| Compound | Space group | System | Functional | Result |
|---|---|---|---|---|
| monoclinic HfO2 | #14 | Lu-Ti pair (Lu_Hf–Ti_Hf), in the q = -1 charge state | r²SCAN | Bader charge on a single O atom at 0.7 Å from the defect centre -1.21 e; Bader charge on a single O atom at 2.3 Å from the defect centre -1.26 e; Bader charge on a single O atom at 2.4 Å from the defect centre -1.25 e; Bader charge on a single O atom at 2.5 Å from the defect centre -1.37 e; Bader charge on a single O atom at 2.9 Å from the defect centre -1.31 e; average Bader charge of 2 O atoms 3.0 Å from the defect center -1.33 e |
| HfZrO4 | Pc | Ga on Hf's site next to a vacancy of O, polar orthorhombic phase, Hf and Zr in alternate (001) planes, charge -3, on the O site with 2 Hf at 2.04 to 2.14 Å and 1 Zr at 2.17 Å | r²SCAN | Bader charge on a single O atom at 2.1 Å from the defect centre -1.32 e; Bader charge on a single O atom at 2.3 Å from the defect centre -1.31 e; average Bader charge of 2 O atoms 2.8 Å from the defect center -1.29 e; Bader charge on a single Hf atom at 2.8 Å from the defect centre 2.40 e; Bader charge on a single O atom at 3.0 Å from the defect centre -1.33 e; Bader charge on a single Zr atom at 3.0 Å from the defect centre 2.50 e |